Calculated properties

hydroxylated α-cristobalite SiO₂(101) (single silanols, 4.9 OH/nm²), those unreacted O-H bonds that were held in place (5 per cell) around the step O-HfBr3* + H2S → O-HfBr2(SH)* + HBr (earlier: HfBr4 binds at O-H and loses Br as HBr), in-plane cell area of 1.6 nm²
functional: finite-field PBEsol
remark: not checked against measurements; the product may have lower forms; each bond is taken as a local mode
sum of the infrared intensities of their stretching vibrations after the step, for light polarized along the surface normal: 190 km/mol